Simulation summary

Within HSE06 on r2SCAN geometries, an O atom (bonded to 1 In and 2 Ga; 3.68 Å from the defect) at an O vacancy (charge +2; the missing O was bonded to 2 Ga and 1 Zn; nearest metals Zn at 2.8 Å, Ga at 3.0 Å, Ga at 3.1 Å, Ga at 3.1 Å and Zn at 3.1 Å) in low-density amorphous InGaZnO4 (5.24 g/cm³) (remark: such values missed their lab check; a learned potential made the glass; includes a lasting rearrangement of the glass) is found to have a quadrupole coupling C_Q of ¹⁷O of 4.92 MHz.